Calculated properties

[PBEsol] iron palladium antimonide Fe2Pd8Sb in C2/m, (100) surface, 6.7 Å thick layer: work function Φ = 4.6 eV
[LDA] CaZnIn in P31m, Ni substituting for Zn, 1 in 9 (remark: doubtful: it includes the strain energy of another functional's geometry): energy of substitution = 0.5 eV
[r2SCAN+SOC] Ta2RhAl3 intermetallic in P63/mmc, vanadium at the Ta position, 1 of 12 replaced (remark: doubtful: it includes the strain energy of another functional's geometry): energy of substitution = 0.7 eV
[PET-OMat-S (machine-learned potential)] magnesium cobalt oxide MgCoO3 in R-3, (10-11) surface, 8.1 Å thick layer: surface energy = 1.4 J/m2
[PET-OMat-S (machine-learned potential)] Co7Ni2 intermetallic in P-31m, neutral missing Co atom (next to 6 Co and 6 Ni), Ni-rich limit, 27-atom supercell: defect formation enthalpy ΔH_f = 1.7 eV
[r2SCAN] platinum gallium silicide Pt2GaSi in P21/m: density of electronic states g(E) within roughly 0.2 eV on either side of the Fermi level = 0.216 states/eV per atom
[HSE06] titanium copper silicide Ti3Cu4Si2 in P-62m: density of electronic states g(E) within roughly 0.2 eV on either side of the Fermi level = 0.329 states/eV per atom
[MACE-MPA-0 (machine-learned potential)] iron aluminum silicide Fe3Al2Si3 in P-1, Ta at the Al position (13-fold site), 1 of 8 replaced: energy of substitution = 1.1 eV
[PBEsol] B3PAsSb in Cm: longitudinal wave velocity of the polycrystalline aggregate = 7.606 km s⁻¹, polycrystalline shear wave velocity = 4.838 km s⁻¹, Debye temperature from elastic constants = 654.5 K
[PBEsol] CrMoPt2Pd2 intermetallic in Pmm2: density of electronic states g(E) within roughly 0.4 eV on either side of the Fermi level = 0.830 states/eV per atom
[SOGGA] zirconium tungsten titanium carbide Zr2WTi2C5 in R3m, P at the C position (next to 3 Ti and 3 W), 1 of 20 replaced: energy of substitution = 0.1 eV
[HISS] GdCrO3 in Pnma, (001) surface, 10.5 Å film (remark: not the ground state): E_vac − E_VBM = 6.6 eV